[optB88-vdW on rev-vdW-DF2 geometries] bare Ni(111), ordered monolayer of the thiol C11H22S (R-SH → RS* + ½ H2, R = undec-10-enyl), 4.81 molecules per nm², 1 per cell (remark: not checked against measurements; uncertain by about 0.2 μB): change in slab spin moment due to the molecular overlayer (ferromagnetic state) = -0.4 μB per molecule